optB88-vdW predicts that hafnium titanium tin sulfide (Hf₂TiSnS₈) [C2/m] has a mean atomic volume of 22.1 Å^3/atom.

HSE gives Lu substituting for Sc in ScCuGa2 [P4/mmm] (1 in 8) a substitution energy of 0.30 eV.

GGA-PBEsol predicts that V2SiO5 [I41/amd] (remark: doubtful: the moment doesn't fit the electron count, so bands are partly filled on this k-mesh) has a calculated HOMO-LUMO energy gap ΔEHL of 0.000 eV.

HSE gives a Ca_Ta center in barium lanthanum tantalum oxide (Ba₂LaTaO₆) [R3̄] (1 in every 4 substituted) a substitution energy of 9.91 eV.

DFT-LDA predicts that Pb substituting for Ti in TiRh3 [Pm-3m] (1 in 8) has a DOS within ~0.4 eV of EF of 0.856 states/eV per atom.

GGA-PBEsol gives Zr₂Rh₂Ag intermetallic [P4/mbm] (remark: doubtful) a DOS within ~0.2 eV of EF of 0.796 states/eV per atom.

GGA-PBEsol predicts that a Mo_Sr center in strontium copper oxide (SrCu₂O₃) [Cmmm] (1 in every 6 substituted) has a DOS within ~0.4 eV of EF of 0.371 states/eV per atom, a spin polarisation near the Fermi level of 10.17 % and a highest spin magnetic moment among all atomic sites of 1.030 μB.

r²SCAN gives CuHg₂BS₄ (100) [I4̄] (film thickness 13.6 Å) a valence band maximum below the vacuum level of 5.78 eV.

r²SCAN gives the (010) surface of Cd3S2Se [Cc] (10.9 Å film) a surface formation energy of 0.38 J/m^2.

CHGNet 0.3.0 (machine-learned potential) predicts that copper nickel oxide (CuNiO₂) [C2/m] has a mean atomic volume of 11.1 Å^3/atom.

HSE predicts that a (100) slab of Ba₅Sr₄ intermetallic [I4/mmm] (film thickness 14.3 Å) has a work function Φ of 2.41 eV.

r²SCAN+SOC gives a neutral Ga vacancy in Ru3GaAl2 [Cmmm] (24-atom cell, from the pure elements) a formation enthalpy of 3.82 eV.

MACE-MPA-0 (machine-learned potential) predicts that Sr2SnO4 [P42/ncm] has an E_form of -2.54 eV atom⁻¹.

HSE predicts that Ga substituting for Al (12-fold site) in ZrCu4Al8 [C2/m] (1 in 16) has a DOS within ~0.4 eV of EF of 0.279 states/eV per atom.

GGA-PBEsol gives a neutral Sb vacancy in Ti4SiC2Sb [P-6m2] (32-atom cell, from the pure elements) (remark: doubtful) a formation enthalpy of 0.83 eV.

Stillinger-Weber (force field) predicts that CdZn₄S₃Se₂ [I4̄m2] has a bulk modulus B of 75 GPa.

r²SCAN predicts that MgHgZn2Te3Se [P1] has a bulk modulus B of 46 GPa.

GGA-PBEsol gives Ce substituting for Pu in Na3PuO4 [Fmmm] (1 in 4) a total spin magnetic moment of the cell of 8 μB and a highest spin magnetic moment among all atomic sites of 2.477 μB.

DFT-LDA predicts that YPdBC (100) [P4/nmm] (film thickness 11.1 Å) (remark: doubtful: it includes the strain energy of another functional's geometry) has a surface formation energy of 2.07 J/m^2.

r²SCAN gives Si substituting for Te (site 2 of 4) in GeBi4Te7 [P-3m1] (1 in 21) (remark: doubtful: it includes the strain energy of another functional's geometry) a substitution energy of 2.75 eV.

OFR2 gives hafnium tantalum niobium boride (HfTaNb₄B₈) [C2/m] a mean atomic volume of 10.5 Å^3/atom.

PBEsol+D3 gives GaSiO₃ [P3̄1m] (remark: doubtful: it includes the strain energy of another functional's geometry) an E_form of -2.34 eV atom⁻¹.

DFT-LDA gives a neutral Y_Ga center (site 3 of 3) in ordered YGa₀.₇₅Al₀.₂₅ [Pmm2] (32-site supercell, all Δμ = 0 relative to the elemental phases) (remark: doubtful: it includes the strain energy of another functional's geometry) a formation enthalpy of 2.14 eV.

GGA-PBEsol predicts that a (101̄0) slab of CaZnPb intermetallic [P6₃mc] (film thickness 12.2 Å) has a DOS within ~0.2 eV of EF of 0.436 states/eV per atom.

r²SCAN gives a (101̄0) slab of Ca₄Zn₃Sn intermetallic [R3̄m] (film thickness 7.5 Å) a DOS within ~0.2 eV of EF of 0.672 states/eV per atom.

HSE predicts that CuAgAu₂In₂Al₂Te₈ [C2] has a calculated band-gap energy of 0.72 eV.

As measured, bulk SnS (α, orthorhombic) has a smallest direct gap of 1.3 eV. HSE predicts that the (001) surface of SnS [P4/nmm] (23.0 Å film) has a calculated direct gap Eg,dir of 1.031 eV.

r²SCAN predicts that a Zn_Cu center in yttrium copper silicide (Y₃Cu₄Si₄) [C2/m] (1 in every 12 substituted) has a DOS within ~0.4 eV of EF of 0.194 states/eV per atom.

SevenNet-0 (machine-learned potential) predicts that Pd2Au2Al [I4/mmm] has a min. optical phonon freq. at Γ (imag. as negative) of 57.71 cm-1.

HISS gives the (010) surface of Cd4HgS3Te2 [Cm] (4.3 Å film) a calculated band-gap energy of 3.09 eV.

r²SCAN+rVV10 predicts that a neutral Va_S center (site 4 of 10) in niobium titanium molybdenum sulfide (NbTi₂Mo₂S₁₀) [Cm] (30-site supercell, all Δμ = 0 relative to the elemental phases) (remark: doubtful: it includes the strain energy of another functional's geometry) has a formation enthalpy of 2.37 eV.

GGA-PBEsol gives a (112̄0) slab of calcium niobium boride (CaNbB₄) [P6/mmm] (film thickness 9.3 Å) a surface formation energy of 2.78 J/m^2.